Calculated properties

* surface reaction RuF5* → RuF4* + F* on aluminum-terminated RuAl(100) precovered with 5.6 CH3/nm², 1.07 nm² surface supercell: r2SCAN+rVV10//rev-vdW-DF2 (remark: the same calculation in rev-vdW-DF2 missed its lab check on clean surfaces' barriers; the layer rearranges into a higher form than its reference, and a lower one may exist; any barrier to entering the layer is left out) TS energy vs. gas-phase reactant -7.05 eV
* β-Si3N4(0001) with 6.0 NH2 and 6.0 NH per nm², band of the antisymmetric C-H stretch of CH3 bonded to C (12 modes per cell) at the reacting site after the step N-H* + Mo(NtBu)2(NMe2)2 → N-Mo(NtBu)2(NMe2)* + HNMe2, 1.5 nm² cell: r2SCAN+rVV10 (remark: the product may have lower forms) mean bond length ⟨r⟩ of the stretching bonds 1.093 angstrom, Cartesian IFC between the bonded atoms in the bond direction 29.7 eV/Å²
* a-In-Ga-O (cation ratio In:Ga = 1:5), In atom (bonded to 5 O at 2.06 to 2.33 Å), sample 7, generated by quenching, no defect introduced: r2SCAN with semicore states (remark: such values missed their lab check, which had only other elements; a learned potential made the glass) ¹¹⁵In quadrupole coupling C_Q (eQV_zz/h) 222 MHz
* a-Ga-Zn-O (cation ratio Ga:Zn = 1:1), O atom (bonded to 2 Ga and 1 Zn; 3.24 Å from the defect) at interstitial H (charge +1; as a hydroxyl; nearest metals Ga at 2.4 Å, Ga at 2.5 Å, Ga at 2.6 Å, Zn at 2.9 Å and Zn at 3.1 Å): r²SCAN (remark: not checked against measurements; a learned potential made the glass; includes a lasting rearrangement of the glass; without the cell's charged background, about 0.2 eV higher per unit of positive charge; with the core hole its sign may differ) initial-state O 1s core-level binding energy shift relative to the O average in the defect-free film 0.51 eV, initial-state O 1s core-level binding energy shift relative to the same atom in the defect-free structure -0.04 eV
* amorphous Al$_2$O$_3$ with a surface OH density of 7.2 nm⁻², surface O atom (bonded to 3 Al; accepting an H bond from O; 2.9 Å below the adsorbate-free surface's top heavy atom) beside the adsorbed product of the step O-H* + TiCl4 → O-TiCl3* + HCl, adsorbed at an areal density of 0.90/nm²: PBEsol ΔSCF on r2SCAN+rVV10 geometries (remark: its lab check passed, but had no case like this; one small patch, and a learned potential made the glass; the surface is metastable, as it has a lower form; the product may have lower forms) E$_B$(O 1s) (adsorbate-free surface E$_{vac}$ = 0, calibrated to one experimental line) 536.05 eV, O 1s core-level shift with respect to the substrate line 0.00 eV
* p(2×2) buckled-dimer reconstruction of clean Si(100), band of the Mo-O stretch of O bonded to Mo and Si (one mode per cell) at the reacting site after the step MoO2Cl2 → MoO2Cl* + Cl*, supercell cross-section 1.2 nm²: r2SCAN+rVV10 (remark: the product may have lower forms) mean bond length ⟨r⟩ of the stretching bonds 1.912 angstrom, Cartesian IFC between the bonded atoms in the bond direction 16.9 eV/Å²
* interstitial chlorine beneath the stepped Ru(10$\bar{1}$5) surface, 1.0 Cl nm⁻², minimum-energy site for 2.15 Å ≤ depth ≤ 4.3 Å: RPBE on rescaled rev-vdW-DF2 geometries (remark: the same calculation in rev-vdW-DF2 missed its lab check on pure metals; metastable, as a structure with a displaced host atom lies over 1 eV lower) absorption energy E$_{abs}$ of Cl referenced to HCl(g) − 1/2 H$_2$(g) (negative when exothermic) 7.28 eV, energy relative to the adsorbed state Cl* 8.87 eV
* NbF$_5$ adsorbed on the Si-terminated NbSi$_2$(10$\bar{1}$2) surface pre-covered by 7.8 Cl nm⁻², cell cross-section 1.53 nm^2: RPBE//rev-vdW-DF2 (remark: the same calculation in rev-vdW-DF2 missed its lab check on clean surfaces; the surface itself rearranges; the layer rearranges into a lower form than its reference; the layer has a lower arrangement that the search missed) adsorption energy (negative values indicate binding) 0.26 eV
* amorphous HfO$_2$ on an amorphous InGa$_3$Zn$_2$O$_8$ substrate, O atom (bonded to 1 H at 0.96 Å, 1 Ga at 1.86 Å and 1 Zn at 2.02 Å; bonded to the added H; 0.4 Å into the amorphous InGa3Zn2O8 from the interface) at Si on Ga's site with added H (charge +2; 1.8 Å into the amorphous InGa3Zn2O8 from the interface) in a stack: PBEsol ΔSCF on HSE06 geometries (remark: atoms' shifts narrowly missed their lab check; one small model of the interface; includes a wider rearrangement of the stack) O 1s CLS vs. the same atom with the defect absent 2.53 eV, initial-state part of the defect-induced O 1s BE shift (same atom, with vs. without the defect) 1.77 eV, final-state component of the O 1s CLS vs. the same atom in the defect-free cell 0.76 eV
* α-cristobalite SiO$_2$(101) with a single-silanol density of 4.9 nm⁻², reaction O-H* + TiCp(NMe2)3 → O-Ti(C5H5)(NMe2)2* + HNMe2 (first ligand exchange), slab area 1.63 nm² per cell: HSE06-D3(BJ)//r2SCAN+rVV10 with a ωB97M-V cluster correction (remark: not checked against measurements) ΔE$_{ads}$ of the pre-reaction complex (negative when bound) -1.17 eV, overall reaction energy ΔE (isolated reactants → isolated products) -1.65 eV, energy of the adsorbed products relative to the separated reactants, prior to desorption -1.38 eV
* unsupported (100) film of bct (P42/mnm) AlN, 6 cation layers thick, indexing cell 5.3 × 5.3 × 3.1 Å, surface cell 2×1, HF coverage per face: 2 per 33 Å²: one-shot HSE06 on r2SCAN+rVV10 orbitals and geometries (remark: not checked against measurements; sensitive to the arrangement of H; the k-mesh can miss a band edge) two-surface average ionization energy (IE) 9.25 eV, depth of the conduction band minimum below the vacuum level, averaged over both faces 3.77 eV, calculated band gap (counting any surface states) 5.5 eV
* hydrogenated amorphous silicon, with 10% H (modelled as H12Si108), reaction Si-H + CH3OH → Si-OCH3 + H2 of one molecule with one Si-H bond, at one 1.5 Å bond picked as typical, with the attacked Si bonded to H at 1.50, Si at 2.33, Si at 2.35 and Si at 2.48 Å, and the leaving H to 1 Si, with the molecule beside it, before it reacts: r2SCAN+rVV10 (remark: a learned potential made the glass) r(Si_attacked–H_leaving) 1.50 angstrom, Si–O distance (attacked atom to the molecule's O) 5.30 angstrom, r(O_mol···H_transferred) 0.97 angstrom, H···H separation (leaving atom to transferred atom) 4.93 angstrom
* V$_2$N (space group P$\bar{3}$1m), vacancy-assisted Hf migration, replacing vanadium, with a vanadium-site vacancy as its partner: r²SCAN (remark: not checked against measurements) vacancy–solute binding energy, positive for attraction 0.24 eV
* gaseous ZnCl(acac), name: (acetylacetonato)chlorozinc: G0W0@ωB97X-D3(BJ)//ωB97X-D3(BJ) binding energy of the occupied level numbered 1 from the HOMO, degenerate sets counted once 9.4 eV
* ZnO (space group P63mc), wurtzite structure, in uniaxial strain normal to (11-20), lateral lattice held: r²SCAN small-strain longitudinal modulus 212 GPa
* 4H-SiC, defect pair of B incorporated on the C sublattice and Ge incorporated on the Si sublattice, 4H polytype, charge 0, spin 1/2, on the hexagonal site of Si and the quasi-cubic site of C, about C1 symmetry, nucleus: Ge with 3 C at 1.94 to 1.99 Å and 1 B at 2.01 Å, part of the defect, 2.01 Å from the atom with the most spin: r2SCAN on HSE06 geometries ⁷³Ge quadrupolar coupling constant -22.9 MHz, net spin within the atom's Voronoi cell 0.058 electrons